r2SCAN meta-GGA run on bismuth oxyselenide [I4/mmm], mode I cleavage on (101), anti-ThCr2Si2-type structure, cut between atomic planes 1.10 Å apart, with Bi outermost on both sides (remark: not checked against measurements) finished: relaxed work of separation (both faces together, in the 1×1 cell) = 0.938 J/m², rigid work of separation (both faces together, unrelaxed) = 1.707 J/m², peak traction (in rigid separation) = 10.3 GPa, opening at the peak traction = 0.6 Å, rigid work of separation per broken bond = 0.30 eV
r2SCAN meta-GGA run on hafnium [P63/mmc], mode I cleavage on (0001), bulk interplanar distance at the cut d = 2.52 Å (remark: not checked against measurements; r2SCAN probably overstates the clean faces' magnetism) finished: relaxed work of separation (both faces together, in the 1×1 cell) = 3.86 J/m², rigid work of separation (both faces together, unrelaxed) = 4.05 J/m², peak traction (in rigid separation) = 21.5 GPa, opening at the peak traction = 0.8 Å, rigid work of separation per broken bond = 0.74 eV